DFT results

[r2SCAN] MgO, bismuth-for-magnesium substitution, charge +3: on-site force constant of Bi (in any direction) = 39.0 eV/Å²